r2SCAN+rVV10 run on one Ar atom on free-standing monolayer 1H-WS2 with a vacancy of one W and three of its S neighbours (cut from the upper face), at the top of the permeation barrier (remark: the defect has reconstructed, with an atom moved to another site) finished: widening of the opening (mean in-plane move of the nearest W atoms away from the guest) = 0.10 Å, largest displacement of an atom of the sheet = 1.45 Å, deformation energy of the sheet = 2.47 eV, net spin moment = 0.00 μB